## AsH3 adsorbed on bare rutile SnO2(110), coverage 0.78 per nm², intact
r2SCAN+rVV10 results
remark: at best metastable, as a reacted form is lower in r2SCAN+rVV10
shortest adsorbate–surface As–Sn distance: 2.76 Å
largest change in d(As–H) from the free to the adsorbed molecule: -0.022 Å